DFT results

amorphous In-Ga-Zn-O (In:Ga:Zn = 4:2:3), Zn atom (bonded to 4 O; 3.96 Å from the defect) at an O vacancy holding one H (charge +1; as H on metal; the missing O was bonded to 2 In and 2 Ga; nearest metals Ga at 1.8 Å, Ga at 2.1 Å, In at 2.5 Å, In at 2.5 Å and Zn at 3.2 Å) by LAK on r2SCAN geometries (remark: such values missed their lab check; a learned potential made the glass) → ⁶⁷Zn NMR quadrupolar coupling parameter C_Q 21.4 MHz
the reaction (CH3)3CNH2* → CH3C(CH2)(CH3)NH2* + H* on Rh(111) precovered with 7.9 NH per nm², 1.01 nm² cell by rev-vdW-DF2 (remark: this method missed its lab check on clean surfaces' barriers; the layer rearranges into a higher form than its reference, and a lower one may exist) → forward activation barrier from the adsorbed reactant 1.61 eV, transition-state energy referenced to the vapour-phase reactant 1.06 eV
amorphous In-Ga-Zn oxide (In:Ga:Zn = 2:1:3), Zn atom (bonded to 4 O; 3.50 Å from the defect) (the lower in shift of 2 such) at interstitial H (charge -1; as H on metal; nearest metals In at 1.8 Å, In at 2.5 Å, In at 2.9 Å, In at 3.2 Å and Zn at 3.3 Å) by r2SCAN (remark: not checked against measurements; a learned potential made the glass; usually not the lowest form at this charge; without the cell's charged background, about 0.2 eV higher per unit of positive charge; with the core hole its sign may differ) → Zn 1s XPS binding energy shift (initial-state approximation) referenced to the mean of all Zn sites in the defect-free film 0.04 eV, initial-state Zn 1s core-level binding energy shift relative to the same atom in the defect-free structure 0.25 eV
La on Al's site in a stack of amorphous Al2O3 between Ru(0001) electrodes, 2.8 Å from the outermost atomic plane of the electrode at interface 1, coordinated by 3 O and 2 Ru, 10.5×10¹³ cm⁻² by r2SCAN (remark: one site in one model; the defect moves or rebonds away from this site; includes another atom's leaving its site) → number of electrons the electrode gains from the defect, from Bader analysis 0.07, d_min of the La atom (bond to O) 2.27 Å, Bader charge on La 2.03 e
alumina, primary knock-on oxygen atom, corundum-type, 4-fold Al coordination, 190-atom cell, T = 0 K, single 24.8 eV recoil event along [-0.77 -0.23 1 0.05], 53° from the vector to a bonded neighbor, aimed to pass 0.6 Å from the O atom 2.5 Å ahead by r2SCAN molecular dynamics → primary knock-on atom (PKA) kinetic energy Ek at a simulation time of 2.62 fs 22.97 eV, primary knock-on atom (PKA) kinetic energy Ek at a simulation time of 3.99 fs 20.71 eV, primary knock-on atom (PKA) kinetic energy Ek at a simulation time of 5.44 fs 17.57 eV, primary knock-on atom (PKA) kinetic energy Ek at a simulation time of 8.83 fs 10.49 eV, primary knock-on atom (PKA) kinetic energy Ek at a simulation time of 13.35 fs 5.48 eV, primary knock-on atom (PKA) kinetic energy Ek at a simulation time of 19.2 fs 2.60 eV
monoclinic ZrO2 (space group P21/c), Al on Zr's site, charge -1, no free-carrier scattering, 1e20 defects/cm³ by HSE06 (partly with r2SCAN force constants) + T-matrix and Boltzmann transport (remark: the same calculation in r2SCAN missed its lab check on dopants that give free carriers; the host's anharmonic force constants fit less well than usual) → average phonon-defect relaxation rate 1/τ at 1.5 THz, mass mismatch only 0.22 ns⁻¹, average phonon-defect relaxation rate 1/τ at 2 THz, mass mismatch only 0.67 ns⁻¹, average phonon-defect relaxation rate 1/τ at 3 THz, mass mismatch only 3.7 ns⁻¹, average phonon-defect relaxation rate 1/τ at 4 THz, mass mismatch only 12 ns⁻¹, average phonon-defect relaxation rate 1/τ at 6 THz, mass mismatch only 53 ns⁻¹, average phonon-defect relaxation rate 1/τ at 8 THz, mass mismatch only 55 ns⁻¹
BaNi2P4 (space group Immm), r2SCAN structure, axes a < b < c by LAK → product of bulk resistivity and electron mean free path for current along a, with constant mean free path 29.0 ×10⁻¹⁶ Ω m², resistivity–mean free path product for transport along b, constant-λ approximation 17.8 ×10⁻¹⁶ Ω m², ρ₀λ product along c (constant mean free path approximation) 29.1 ×10⁻¹⁶ Ω m², ρλ (constant λ, from direction-averaged σ) 24.0 ×10⁻¹⁶ Ω m²
initially bare CoSi2(111), ending in a Si-Co-Si trilayer, after adsorbing 0.9 H per nm², reaction H(g) → H(surface), 1.10 nm² surface cell by r2SCAN+rVV10 (remark: not checked against measurements) → average reaction energy from zero to this coverage -2.95 eV
tetragonal tungsten disilicide (space group I4/mmm, No. 139), (103) face, axes: 3.2 × 3.2 × 7.9 Å by optB88-vdW//rev-vdW-DF2 (remark: not checked against measurements) → work function 4.73 eV [experimental value: WSi2 (I4/mmm): work function = 4.62 eV]
F segregant at the Ti-terminated Ir(111)/TiN(111) coincidence interface, substituting on the most compressed Ir site, one solute atom per 1.02 nm², matched at 16:13 surface cells, rotated by 13.9°, TiN strained by 0.8% and 0.8% by r2SCAN (remark: not checked against measurements; an idealized interface, with no sites tried inside the TiN) → segregation energy relative to a substitutional site in bulk Ir (negative = favorable segregation) -0.72 eV
2H-WSe2 (space group P63/mmc), O on Se's site next to a vacancy of Se, 2H polytype, at the measured lattice, charge 0, atom: W with 1 O at 2.05 Å and 4 Se at 2.53 to 2.54 Å, 2.1 Å from the defect by r2SCAN ΔSCF (remark: such values missed their lab check, which had only other elements) → W 4f core-level shift relative to the perfect crystal 0.23 eV, W 4f initial-state CLS vs. defect-free bulk 0.25 eV, final-state contribution to the W 4f core-level shift relative to the perfect crystal -0.02 eV
NH2- and NH-covered beta-phase Si3N4(0001) (6.0 and 6.0 per nm², respectively), surface N atom (bonded to H and Si, and to Si of the adsorbate; donating an H bond to N; level with the adsorbate-free surface's top heavy atom) beside the adsorbed product of the step N-Si(SiCl3)Cl2* + NH3 → N-Si(SiCl3)Cl(NH2)* + HCl (earlier: Si2Cl6 binds at N-H and loses Cl as HCl; SiCl3 = trichlorosilyl), surface coverage 0.67 nm⁻² by r2SCAN on r2SCAN+rVV10 geometries (remark: the product may have lower forms) → atoms-in-molecules (AIM) charge on N in the ground state -2.02 e, Bader charge on N in the core-hole state, including the charge of the hole -1.60 e
wurtzite AlN containing 20.8 at.% scandium relative to total cations, zero external stress, random alloy modelled by one Al38Sc10N48 SQS by r2SCAN+rVV10 (remark: this method missed its lab check) → squared thickness-mode coupling factor k_t² 13.4 %
TiI4 on Ru(0001) bearing a (2×2) quarter layer of O at hcp sites, adsorbed as the whole molecule, 0.99 per square nanometre by r2SCAN+rVV10 (remark: partly dissociated, with a bond stretched by over 18%; at best metastable, as a reacted form is lower in r2SCAN+rVV10; a bond of the surface opens) → adsorbate charge state from Bader charge analysis (net charge, electron gain negative) 0.45 e, work function change upon adsorption -0.12 eV
ZrO2 (Pca2₁) doped with Ce at 6.25% of the cation sublattice, biaxially strained (-1%) (111) film, single Zr30Ce2O64 SQS, coherent polarization reversal through the tetragonal structure by r2SCAN+rVV10 (remark: this method missed its lab check; real films switch at far lower fields) → homogeneous-switching coercive field from the path's steepest slope, forward 8.0 MV/cm, backward intrinsic coercive field (maximum-slope estimate from the switching path) 8.4 MV/cm
gaseous Zr(CF3)(OMe)3, name: trimethoxo(trifluoromethyl)zirconium by binary-encounter-Bethe (BEB) theory on Hartree-Fock orbitals with an ωB97M-V threshold (remark: not checked against measurements; Hartree-Fock's electronic state may differ from DFT's) → peak value of the total electron ionisation cross-section Q_ion 20.1 Å², E(σ_max) for electron-impact ionization 96 eV
bilayer of α-In2Se3-type Ga2Se3 (fourfold side up) on α-In2Se3-type Ga2Se3 (fourfold side down) in AbBcA CaBbC stacking, site order: bottom to top, uppercase = anion by rev-vdW-DF2 (remark: not checked against measurements) → theoretical bandgap energy 0.70 eV
hydrogen-passivated (2×1) reconstruction of the silicon (001) surface, outside the reaction site, reaction SiH3CH3(g) → SiH2CH3* + H* (dissociative adsorption) at neighbouring atoms of two dimers in one row (bare Si and bare Si), 2.36 nm² surface cell by transition-state theory on rev-vdW-DF2//r2SCAN+rVV10 (remark: r2SCAN+rVV10 missed its lab check on barriers) → log10 of the gas-surface reaction rate in s⁻¹ per free site at a reactant gas pressure of 1 Torr and 400 °C 4.6, log10 of the gas-surface reaction rate in s⁻¹ per free site at a reactant gas pressure of 1 Torr and 600 °C 4.1, log10 of the gas-surface reaction rate in s⁻¹ per free site at a reactant gas pressure of 1 Torr and 800 °C 3.8, log10 of the gas-surface reaction rate in s⁻¹ per free site at a reactant gas pressure of 1 Torr and 1000 °C 3.7, log10 of the rate coefficient in s⁻¹ for crossing the barrier out of the adsorbed state at 400 °C 11.8, log10 of the rate coefficient in s⁻¹ for crossing the barrier out of the adsorbed state at 600 °C 11.9
thermal ALD of Mo3Si on Si-terminated Mo3Si(110) from MoI4, then SiH3Cl, doses: 10 Pa for 2 s then 100 Pa for 10 s, with 5 s purges by a mean-field microkinetic model on optB88-vdW//rev-vdW-DF2 (worse than guessing on published processes) (remark: this model missed its lab check; growth from the precursor alone may be false; some by-products' volatility is assumed; unlimited, CVD-like growth from an endless supply of gas, off the film's composition, with solid MoI2 favoured) → net Mo GPC at 400 °C 3200 atoms/nm², net Si GPC at 400 °C 6500 atoms/nm²
gas-phase EI fragmentation pathway SnClI3 + e⁻ → SnClI2 + I⁺ + 2e⁻ by r2SCAN-D4//ωB97X-D3(BJ) (remark: not checked against measurements) → thermodynamic energy threshold E_thr at 0 K 12.59 eV
the gas-phase abstraction SiH3N(CH3)2 + NH2 → SiH2N(CH3)2 + NH3 by transition-state theory with Eckart tunneling on PW6B95-D3(BJ)//ωB97X-D3(BJ) → log10 of the bimolecular rate constant in cm³/(molecule·s) at 100 °C (high-pressure limit) -13.5, log10 of the bimolecular rate constant in cm³/(molecule·s) at 200 °C (high-pressure limit) -13.4, log10 of the bimolecular rate constant in cm³/(molecule·s) at 300 °C (high-pressure limit) -13.3, log10 of the bimolecular rate constant in cm³/(molecule·s) at 400 °C (high-pressure limit) -13.2
gas-phase EI fragmentation pathway GeF2 + e⁻ → GeF + F⁺ + 2e⁻ by ωB97M-V//ωB97X-D3(BJ) (remark: not checked against measurements) → thermodynamic energy threshold E_thr at 0 K 23.07 eV
nitrogen vacancy (V_N) in the vicinity of the Al2O3/GaN(0001) interface, interface 2: N-polar GaN(000-1) against Al2O3, site 6.2 Å into GaN with 4 Ga neighbours by HSE06 (remark: one site in one model; this method missed its lab check) → energy of the +3/+1 transition level relative to the valence-band edge of GaN 0.39 eV, trap depth below the GaN conduction band edge, +3/+1 transition 2.82 eV, +3/+1 CTL referenced to the VBM of amorphous Al2O3 1.89 eV, (+3/+1) charge transition level below the CBM of amorphous Al2O3 3.55 eV, energy of the +1/0 transition level relative to the valence-band edge of GaN 3.01 eV, trap depth below the GaN conduction band edge, +1/0 transition 0.20 eV
OH-terminated amorphous SiO2 (4.1 OH nm⁻²), reaction O-H* + Ru(dmpd)2 → O-Ru(dmpd)* + Hdmpd (Ru(dmpd)2 = bis(2,4-dimethylpentadienyl)ruthenium) at a full inhibitor layer of bis(dimethylamino)dimethylsilane (bound by SiMe2(NMe2)2 + H* → SiC4H12N* + C2H7N; 2.1 per nm²), less one molecule per cell,, 1.45 nm² supercell by r2SCAN+rVV10 (remark: not checked against measurements; one patch of a glass that a learned potential made; the reference layer relaxed to a lower form; the slab has a lower form) → transition-state level, with the zero of energy at the separated reactants 0.51 eV, transition-state energy relative to the adsorbed state 1.29 eV, change in transition-state energy due to the inhibitor (inhibited − uninhibited, most favorable site on each) 0.41 eV, adsorbed-product state energy with respect to the isolated reactants -0.44 eV, E(separated products) − E(separated reactants) 1.10 eV